Calculated properties

| Formula | Symmetry | Method | net magnetization [μB per atom] |
|---|---|---|---|
| TiReC2 | P6_3/mmc, hexagonal | DFT-PBEsol | 0.00 |
| LiBC | R3m | vdW-DF3-opt2 | 0.00 |
| Sb2SiO5 | Cmc21 | DFT (r2SCAN) | 0.00 |
| fergusonite LuNbO4 | - | DFT (r2SCAN) | 0.00 |